DFT results

Task: estimate the HSE result for LiAg₂SI (Fmm2).
Answer: calculated band gap 1.5 eV

Task: estimate the GW (G0W0@r²SCAN) result for LiBePO₄ (Pna2₁).
Answer: calculated band gap 10.2 eV

Task: estimate the HSE result for CsAuC2 (P42/mmc).
Answer: calculated band gap 3.0 eV

Q: What does r²SCAN0 give for LiTaF₆ (R3̄)?
A: The calculated band gap is 10.0 eV.

Q: What does r²SCAN give for Ti₃W₂C₅ (R3̄m)?
A: The calculated band gap is 0.0 eV.

Q: What does r²SCAN+rVV10 give for MnNi₂P₂ (P4̄m2)?
A: The calculated band gap is 0.0 eV.

Q: What does HSE give for BaBiF₆ (P1)?
A: The calculated band gap is 2.5 eV.

Q: What does r²SCAN+U give for Mn₃Ta₆O₁₁ (P3̄m1)?
A: The calculated band gap is 1.4 eV.